{"compound": "NbCoGa2", "space_group": "P4/mmm", "method": "HSE12s", "electronic DOS in a window of about ±0.2 eV centered on the Fermi energy [states/eV per atom]": 0.384, "near-EF spin polarization [%]": -33.15, "maximum local spin moment [μB]": 1.913}